DFT results

- strontium nitrate (Pa-3): r²SCANh optical permittivity ε_opt 2.42; vs experimental value: electronic permittivity 2.46